DFT results

Ti5CN4 [R-3m], +2% biaxial strain in the (0001) plane; GFN1-xTB (tight binding); strain energy: 10.39 meV atom⁻¹; mean in-plane stress σ∥ (positive = tensile): 7.732 GPa